- Zr2SnGeO8 in Immm: SevenNet-l3i5 (machine-learned potential) shear modulus (Hill average) 86.51 GPa, Young's modulus (Hill average) 225.4 GPa, highest zone-centre vibration of the computed cell 739.2 cm⁻¹, Poisson's ratio (Hill average) 0.303, longitudinal speed of sound in a polycrystal 7.350 km/s, transverse speed of sound in a polycrystal 3.908 km/s
- Ga6As5Sb in R3: GFN1-xTB (tight binding) shear modulus (Hill average) 27.71 GPa, Young's modulus (Hill average) 71.34 GPa, elastic constant C11 95.92 GPa, elastic constant C12 41.56 GPa, elastic constant C13 28.15 GPa, elastic constant C33 116.3 GPa
- trigonal LiNbO3: PET-OMat-S (machine-learned potential) shear modulus (Hill average) 54.91 GPa, Young's modulus (Hill average) 140.4 GPa, elastic constant C11 183.2 GPa, elastic constant C12 59.31 GPa, elastic constant C13 64.76 GPa, elastic constant C33 209.5 GPa [measured: shear modulus 66.2 GPa (trigonal, single crystal, 293 K, Hill average of single-crystal constants, adiabatic, resonance), Young's modulus 170 GPa, C11 203 GPa (single crystal, constant field), C12 53 GPa (trigonal, single crystal, 298 K), C13 75.2 GPa (single crystal, constant electric field), C33 242.4 GPa (single crystal)]
- ordered Sn0.5Si0.5O2 in I41md: MACE-MPA-0+D3(BJ) (machine-learned potential) shear modulus (Hill average) 89.93 GPa, Young's modulus (Hill average) 237.3 GPa, highest zone-centre vibration of the computed cell 865.5 cm⁻¹, Poisson's ratio (Hill average) 0.320, longitudinal speed of sound in a polycrystal 7.674 km/s, transverse speed of sound in a polycrystal 3.952 km/s
- ordered InSb0.75As0.25 in P-43m: optB88-vdW (remark: doubtful: the k-mesh, or the interpolation on it, may be too coarse) shear modulus (Hill average) 13.57 GPa, Young's modulus (Hill average) 36.45 GPa, Poisson's ratio (Hill average) 0.342, Vickers hardness (empirical estimate) 2.050 GPa, longitudinal speed of sound in a polycrystal 3.261 km/s, transverse speed of sound in a polycrystal 1.597 km/s
- NiSiAs in F-43m: PET-OMat-S (machine-learned potential) (remark: doubtful: the cell is unstable against strain in DFT) shear modulus (Hill average) 22.29 GPa, Young's modulus (Hill average) 63.25 GPa, elastic constant C11 171.4 GPa, elastic constant C12 108.6 GPa, elastic constant C44 17.67 GPa
- Sn3GeSi8 in P1: PET-OMat-S (machine-learned potential) shear modulus (Hill average) 43.39 GPa, Young's modulus (Hill average) 107.1 GPa, highest zone-centre vibration of the computed cell 489.3 cm⁻¹, energy of mixing from GeSi2 and SnSi2 in the C2/m structure 7.066 meV/atom, Poisson's ratio (Hill average) 0.234, Vickers hardness (empirical estimate) 6.552 GPa
- SnS2 in Fd-3m: r²SCAN shear modulus (Hill average) 29.76 GPa, Young's modulus (Hill average) 73.15 GPa, elastic constant C11 71.98 GPa, elastic constant C12 31.51 GPa, elastic constant C44 38.54 GPa, Poisson's ratio (Hill average) 0.229
- YNbO4 in P2/c: MACE-MPA-0 (machine-learned potential) shear modulus (Hill average) 59.61 GPa, Young's modulus (Hill average) 156.9 GPa, highest zone-centre vibration of the computed cell 756.2 cm⁻¹, Poisson's ratio (Hill average) 0.317, longitudinal speed of sound in a polycrystal 6.446 km/s, transverse speed of sound in a polycrystal 3.340 km/s
- ScInAlBP4 in Cm: PET-OMat-S (machine-learned potential) shear modulus (Hill average) 40.05 GPa, Young's modulus (Hill average) 100.9 GPa, highest zone-centre vibration of the computed cell 625.8 cm⁻¹, Poisson's ratio (Hill average) 0.260, longitudinal speed of sound in a polycrystal 5.896 km/s, transverse speed of sound in a polycrystal 3.358 km/s
- ScCu3In2O6 in C2/m: PBEsol shear modulus (Hill average) 37.15 GPa, Young's modulus (Hill average) 102.2 GPa
- W2MoTeO12 in P1: MACE-MPA-0 (machine-learned potential) shear modulus (Hill average) 77.41 GPa, Young's modulus (Hill average) 173.6 GPa, highest zone-centre vibration of the computed cell 976.4 cm⁻¹, Poisson's ratio (Hill average) 0.121, longitudinal speed of sound in a polycrystal 5.578 km/s, transverse speed of sound in a polycrystal 3.662 km/s